Computed values

LDA gives oxygen-deficient Ga-doped rutile TiO$_{2}$ (2 Ti-site Ga and 1 O vacancy in 8 f.u.) (lowest-energy configuration found, (110) film under 0% biaxial strain, space group Cm, ideal rutile axes with a ≤ b) (remark: the same calculation in PBEsol on the r2SCAN+rVV10 structure missed its lab check; for one orientation of the dopants) an optical permittivity along a of 6.14, an optical permittivity along b of 6.14 and an optical permittivity along c of 7.02.

PBEsol predicts that SrHfO$_{3}$ perovskite with 1 Hf on Sr sites and 1 strontium vacancy per 8 f.u. (lowest arrangement found, stress-free, space group Pmm2, pseudocubic axes a ≤ b ≤ c) (remark: the same calculation in PBEsol on the r2SCAN+rVV10 structure missed its lab check) has an optical permittivity along a of 4.47, an optical permittivity along b of 4.38 and an optical permittivity along c of 4.41.

PBEsol gives anatase TiO$_{2}$:Sr,F (1 Sr replacing Ti, 2 F replacing O, 8-formula-unit cell) (most stable configuration found, cell and ions fully relaxed, P$\bar{4}$2m symmetry, ideal anatase axes (a ≤ b)) (remark: the same calculation in PBEsol on the r2SCAN+rVV10 structure missed its lab check) an optical permittivity along a of 5.54, an optical permittivity along b of 5.54 and an optical permittivity along c of 5.27.

LDA gives anatase TiO2 with 2 N for O and 1 O vacancy in 8 formula units (lowest arrangement found, stress-free, space group C2/m, the ideal anatase cell's axes a ≤ b) (remark: the same calculation in PBEsol on the r2SCAN+rVV10 structure missed its lab check) an optical permittivity along a of 6.37, an optical permittivity along b of 6.47 and an optical permittivity along c of 6.39.

PBEsol on r2SCAN+rVV10 geometries gives Ruddlesden-Popper Ca4Ti3O10 (stress-free, space group P21/c, the ideal Ruddlesden-Popper cell's axes a ≤ b) (remark: this method missed its lab check; the Ruddlesden-Popper cell can't hold tilts that may lower it) an optical permittivity along a of 5.71, an optical permittivity along b of 5.71 and an optical permittivity along c of 5.51.

LDA gives oxygen-deficient Al-doped rutile TiO$_{2}$ (2 Ti-site Al and 1 O vacancy in 8 f.u.) (lowest-energy configuration found, (110) film under 0% biaxial strain, space group Cm, ideal rutile axes with a ≤ b) (remark: the same calculation in PBEsol on the r2SCAN+rVV10 structure missed its lab check) an optical permittivity along a of 5.63, an optical permittivity along b of 5.63 and an optical permittivity along c of 6.55.

PBEsol predicts that Ruddlesden-Popper Sr3Hf2O7 (stress-free, space group Cmc21, the ideal Ruddlesden-Popper cell's axes a ≤ b) (remark: the same calculation in PBEsol on the r2SCAN+rVV10 structure missed its lab check) has an optical permittivity along a of 4.22, an optical permittivity along b of 4.22 and an optical permittivity along c of 4.19.

LDA predicts that anatase (TiO$_{2}$)_8 containing 1 substitutional Hf at Ti positions ((001) film at +2% biaxial strain, space group P2, the ideal anatase cell's axes a ≤ b) (remark: the same calculation in PBEsol on the r2SCAN+rVV10 structure missed its lab check) has an optical permittivity along a of 6.49, an optical permittivity along b of 6.49 and an optical permittivity along c of 6.02.